First-principles data

* 2H-SnS2 in P-3m1, #164: r2SCAN+rVV10 electron density of states mass 1.7 m_e, effective density of conduction states at 300 K 5.7e+19 per cm³, distance to the next conduction band 3.21 eV, hole mass 1.2 m_e, hole density of states mass 5.7 m_e, effective density of valence states at 300 K 3.4e+20 per cm³
* Nb3Mo4 in I4/mmm: r²SCAN electrons per atom (filled shells, Nb 4d) 4.1, band centre from the Fermi level (filled shells, Nb 4d) -2.20 eV, electrons per atom (filled shells, Mo 4d) 5.2, band centre from the Fermi level (filled shells, Mo 4d) -2.20 eV
* LaMgInGe2 in P3m1, #156: r²SCAN elastic constant (C11) 126 GPa, elastic constant (C12) 30.8 GPa, elastic constant (C13) 34.1 GPa, elastic constant (C33) 108 GPa, elastic constant (C44) 43.6 GPa, elastic constant (C14) 6.5 GPa
* CsMg3ZnAs3 in Pmm2, #25: r2SCAN+rVV10 field gradient Vzz (Cs) -1.79 ×10²¹ V/m², field gradient's asymmetry (Cs) 0.58, quadrupole coupling size (Cs) 0.148 MHz, highest NQR line (Cs) 0.031 MHz, field gradient Vzz (Zn) -7.57 ×10²¹ V/m², field gradient's asymmetry (Zn) 0.22
* BaCr2P2 in I4/mmm: r²SCAN formation energy -0.84 eV per atom
* BaAgO2 in Cmcm, #63: r²SCAN formation energy -1.57 eV per atom
* Cs2KHTe in P4/mmm: r2SCAN+rVV10 nearest neighbours (K–H) 2.75 Å, nearest neighbours (Cs–H) 2.89 Å, nearest neighbours (Cs–Te) 4.00 Å
* C7H8N6O2S in P-1, #2: r2SCAN+rVV10 electrons per atom (filled shells, N 2p) 3.2, band centre from the valence band top (filled shells, N 2p) -5.16 eV, electrons per atom (filled shells, S 3p) 3.9, band centre from the valence band top (filled shells, S 3p) -3.63 eV
* Y2MnInC in P4/mmm, #123: r²SCAN mean spins with what they induce (Mn) 3.46 μB
* HfNbSi2 in Pmc21, #26: r²SCAN quadrupole coupling size (Nb) 28.8 MHz, highest NQR line (Nb) 4.64 MHz
* V2Pt in Fmmm, #69: r²SCAN reflectance (450 nm) 61 %, reflectance (550 nm) 61 %, reflectance (633 nm) 61 %, reflectance (650 nm) 61 %
* YB2C2 in I4/mcm, #140: r²SCAN electrons per atom (filled shells, Y 4d) 1.8, band centre from the Fermi level (filled shells, Y 4d) -4.66 eV, electrons per atom (filled shells, B 2p) 2.3, electrons per atom (filled shells, C 2p) 3.4, band centre from the Fermi level (filled shells, C 2p) -5.64 eV
* Gd3AlVS7 in P63, #173: r²SCAN bulk over shear modulus 1.68, longitudinal sound speed 4.79 km/s, transverse sound speed 2.76 km/s, mean sound speed 3.06 km/s, Debye temperature 331 K, minimum lattice thermal conductivity 0.75 W/(m K)
* Hg2BrCl in I4mm: r2SCAN+rVV10 field gradient Vzz (Br) 24.7 ×10²¹ V/m², field gradient's asymmetry (Br) 0.00, quadrupole coupling size (Br) 185 MHz, highest NQR line (Br) 92.3 MHz, field gradient Vzz (Cl) 12.7 ×10²¹ V/m², field gradient's asymmetry (Cl) 0.00
* Ba3SrTc2N6 in P-3m1, #164: r²SCAN nearest neighbours (Tc–N) 1.77 Å, nearest neighbours (Sr–N) 2.56 Å, nearest neighbours (Ba–N) 2.76 Å
* Sc3Mo4 in I4/mmm: r²SCAN mean Bader basin volume (Sc) 13.5 Å³, mean Bader basin volume (Mo) 22.5 Å³